Simulation summary

According to HSE, a B-on-Ga substitution (BGa) (site 4 of 6) in Ga6N3P2As (Pm) (1 in 12) has a DOS near E_F (about ±0.4 eV) of 0.016 states/eV per atom.